Computed values

crystal; symmetry; system; theory; remark; result
KBi2; Fd-3m; r2SCAN structure; HSE06 + Boltzmann transport with a constant mean free path; "the same calculation in r2SCAN missed its lab check; without dispersion, so weakly bound layers or chains may lie too far apart"; ordinary weak-field Hall coefficient at 295 K (negative if electron-like) -0.641 ×10⁻¹⁰ m³/C
Mg2Ir5SiB2; P4/mbm; r2SCAN structure; PBEsol + Boltzmann transport with a constant mean free path; "the same calculation in r2SCAN missed its lab check; the mean Hall coefficient's sign depends on the scattering that is assumed; so anisotropic that a polycrystal's value can lie far from the mean"; "ordinary weak-field Hall coefficient at 295 K (negative if electron-like) (field along a) 4.37 ×10⁻¹⁰ m³/C; ordinary weak-field Hall coefficient at 295 K (negative if electron-like) (field along c) -12.2 ×10⁻¹⁰ m³/C; ordinary weak-field Hall coefficient at 295 K (negative if electron-like) (averaged over directions) -1.15 ×10⁻¹⁰ m³/C"
Zr5Sn3; P6_3/mcm; r2SCAN structure; HSE06 + Boltzmann transport with a constant mean free path; "the same calculation in r2SCAN missed its lab check; a component's sign depends on the scattering that is assumed"; "ordinary weak-field Hall coefficient at 295 K (negative if electron-like) (field along a) 1.31 ×10⁻¹⁰ m³/C; ordinary weak-field Hall coefficient at 295 K (negative if electron-like) (field along c) 16.4 ×10⁻¹⁰ m³/C; ordinary weak-field Hall coefficient at 295 K (negative if electron-like) (averaged over directions) 6.35 ×10⁻¹⁰ m³/C"
LaPd5; P6/mmm; r2SCAN structure; HSE06 + Boltzmann transport with a constant relaxation time; the same calculation in r2SCAN missed its lab check on Hall coefficients for a constant mean free path; "ordinary weak-field Hall coefficient at 295 K (negative if electron-like) (field along a) -1.01 ×10⁻¹⁰ m³/C; ordinary weak-field Hall coefficient at 295 K (negative if electron-like) (field along c) 0.899 ×10⁻¹⁰ m³/C; ordinary weak-field Hall coefficient at 295 K (negative if electron-like) (averaged over directions) -0.373 ×10⁻¹⁰ m³/C"
La2Ni2Zn; Immm; r2SCAN structure, axes a < b < c; PBEsol + Boltzmann transport with a constant relaxation time; "the same calculation in r2SCAN missed its lab check on Hall coefficients for a constant mean free path; a component's sign depends on the scattering that is assumed"; "ordinary weak-field Hall coefficient at 295 K (negative if electron-like) (field along a) 2.78 ×10⁻¹⁰ m³/C; ordinary weak-field Hall coefficient at 295 K (negative if electron-like) (field along b) 3.38 ×10⁻¹⁰ m³/C; ordinary weak-field Hall coefficient at 295 K (negative if electron-like) (field along c) 4.08 ×10⁻¹⁰ m³/C; ordinary weak-field Hall coefficient at 295 K (negative if electron-like) (averaged over directions) 3.41 ×10⁻¹⁰ m³/C"
Zr2Be17; R-3m; r2SCAN structure; PBEsol + Boltzmann transport with a constant mean free path; the same calculation in r2SCAN missed its lab check; "ordinary weak-field Hall coefficient at 295 K (negative if electron-like) (field along a) 0.617 ×10⁻¹⁰ m³/C; ordinary weak-field Hall coefficient at 295 K (negative if electron-like) (field along c) 0.451 ×10⁻¹⁰ m³/C; ordinary weak-field Hall coefficient at 295 K (negative if electron-like) (averaged over directions) 0.561 ×10⁻¹⁰ m³/C"
ScNiP; Pnma; r2SCAN structure, axes b < a < c; r2SCAN + Boltzmann transport with a constant relaxation time; "this method missed its lab check on Hall coefficients for a constant mean free path; its Fermi surface is small, so slight doping could change this greatly; the mean Hall coefficient's sign depends on the scattering that is assumed; so anisotropic that a polycrystal's value can lie far from the mean"; "ordinary weak-field Hall coefficient at 295 K (negative if electron-like) (field along a) -360 ×10⁻¹⁰ m³/C; ordinary weak-field Hall coefficient at 295 K (negative if electron-like) (field along b) 147 ×10⁻¹⁰ m³/C; ordinary weak-field Hall coefficient at 295 K (negative if electron-like) (field along c) 452 ×10⁻¹⁰ m³/C; ordinary weak-field Hall coefficient at 295 K (negative if electron-like) (averaged over directions) 79.9 ×10⁻¹⁰ m³/C"
Lu2Au; Pnma; r2SCAN structure, axes b < a < c; PBEsol + Boltzmann transport with a constant relaxation time; "the same calculation in r2SCAN missed its lab check on Hall coefficients for a constant mean free path; the mean Hall coefficient's sign depends on the scattering that is assumed"; "ordinary weak-field Hall coefficient at 295 K (negative if electron-like) (field along a) 12.8 ×10⁻¹⁰ m³/C; ordinary weak-field Hall coefficient at 295 K (negative if electron-like) (field along b) -13.7 ×10⁻¹⁰ m³/C; ordinary weak-field Hall coefficient at 295 K (negative if electron-like) (field along c) 6.62 ×10⁻¹⁰ m³/C; ordinary weak-field Hall coefficient at 295 K (negative if electron-like) (averaged over directions) 1.89 ×10⁻¹⁰ m³/C"
HfAu3; Pmmn; r2SCAN structure, axes a < c < b; r2SCAN + SOC + Boltzmann transport with a constant relaxation time; "the same calculation in r2SCAN missed its lab check on Hall coefficients for a constant mean free path; a component's sign depends on the scattering that is assumed; so anisotropic that a polycrystal's value can lie far from the mean"; "ordinary weak-field Hall coefficient at 295 K (negative if electron-like) (field along a) -4.00 ×10⁻¹⁰ m³/C; ordinary weak-field Hall coefficient at 295 K (negative if electron-like) (field along b) -0.947 ×10⁻¹⁰ m³/C; ordinary weak-field Hall coefficient at 295 K (negative if electron-like) (field along c) -1.07 ×10⁻¹⁰ m³/C; ordinary weak-field Hall coefficient at 295 K (negative if electron-like) (averaged over directions) -2.01 ×10⁻¹⁰ m³/C"
Lu3Pd2Ga9; Immm; r2SCAN structure, axes a < b < c; r2SCAN + SOC + Boltzmann transport with a constant mean free path; "the same calculation in r2SCAN missed its lab check; a component's sign depends on the scattering that is assumed"; "ordinary weak-field Hall coefficient at 295 K (negative if electron-like) (field along a) 5.61 ×10⁻¹⁰ m³/C; ordinary weak-field Hall coefficient at 295 K (negative if electron-like) (field along b) -2.23 ×10⁻¹⁰ m³/C; ordinary weak-field Hall coefficient at 295 K (negative if electron-like) (field along c) 0.969 ×10⁻¹⁰ m³/C; ordinary weak-field Hall coefficient at 295 K (negative if electron-like) (averaged over directions) 1.45 ×10⁻¹⁰ m³/C"
CrB-type YGe; -; axes c < a < b; PBEsol + Boltzmann transport with electron-phonon scattering; "the same calculation in r2SCAN missed its lab check on Hall coefficients for a constant mean free path; so anisotropic that a polycrystal's value can lie far from the mean"; "ordinary weak-field Hall coefficient at 295 K (negative if electron-like) (field along a) 0.279 ×10⁻¹⁰ m³/C; ordinary weak-field Hall coefficient at 295 K (negative if electron-like) (field along b) 4.88 ×10⁻¹⁰ m³/C; ordinary weak-field Hall coefficient at 295 K (negative if electron-like) (field along c) 10.8 ×10⁻¹⁰ m³/C; ordinary weak-field Hall coefficient at 295 K (negative if electron-like) (averaged over directions) 5.31 ×10⁻¹⁰ m³/C; phonon-limited Hall mobility at 295 K (from the means over directions) 21 cm²/(V s)"
AuTe2Cl; Cmcm; r2SCAN structure, axes a < c < b; HSE06 + Boltzmann transport with a constant mean free path; "the same calculation in r2SCAN missed its lab check; without dispersion, so weakly bound layers or chains may lie too far apart; its Fermi surface is small, so slight doping could change this greatly; a component's sign depends on the scattering that is assumed; so anisotropic that a polycrystal's value can lie far from the mean; numerically unsure, as it hardly conducts in one direction"; "ordinary weak-field Hall coefficient at 295 K (negative if electron-like) (field along a) -1890 ×10⁻¹⁰ m³/C; ordinary weak-field Hall coefficient at 295 K (negative if electron-like) (field along b) 487 ×10⁻¹⁰ m³/C; ordinary weak-field Hall coefficient at 295 K (negative if electron-like) (field along c) 678 ×10⁻¹⁰ m³/C; ordinary weak-field Hall coefficient at 295 K (negative if electron-like) (averaged over directions) -240 ×10⁻¹⁰ m³/C"
SrCu2Ge2; I4/mmm; r2SCAN structure; r2SCAN + SOC + Boltzmann transport with a constant relaxation time; the same calculation in r2SCAN missed its lab check on Hall coefficients for a constant mean free path; "ordinary weak-field Hall coefficient at 295 K (negative if electron-like) (field along a) 1.47 ×10⁻¹⁰ m³/C; ordinary weak-field Hall coefficient at 295 K (negative if electron-like) (field along c) -0.286 ×10⁻¹⁰ m³/C; ordinary weak-field Hall coefficient at 295 K (negative if electron-like) (averaged over directions) 0.884 ×10⁻¹⁰ m³/C"
alpha-calcium; -; -; PBEsol + Boltzmann transport with electron-phonon scattering; the same calculation in r2SCAN missed its lab check on Hall coefficients for a constant mean free path; "ordinary weak-field Hall coefficient at 295 K (negative if electron-like) -2.34 ×10⁻¹⁰ m³/C; phonon-limited Hall mobility at 295 K 24 cm²/(V s)"
B2 ScCd; Pm-3m; -; PBEsol + Boltzmann transport with electron-phonon scattering; "the same calculation in r2SCAN missed its lab check on Hall coefficients for a constant mean free path; may not be converged"; ordinary weak-field Hall coefficient at 295 K (negative if electron-like) 0.046 ×10⁻¹⁰ m³/C
Mo2Ni6P3; Pmmn; r2SCAN structure, axes a < c < b; r2SCAN + Boltzmann transport with a constant relaxation time; this method missed its lab check on Hall coefficients for a constant mean free path; "ordinary weak-field Hall coefficient at 295 K (negative if electron-like) (field along a) 0.364 ×10⁻¹⁰ m³/C; ordinary weak-field Hall coefficient at 295 K (negative if electron-like) (field along b) 7.28 ×10⁻¹⁰ m³/C; ordinary weak-field Hall coefficient at 295 K (negative if electron-like) (field along c) 2.55 ×10⁻¹⁰ m³/C; ordinary weak-field Hall coefficient at 295 K (negative if electron-like) (averaged over directions) 3.40 ×10⁻¹⁰ m³/C"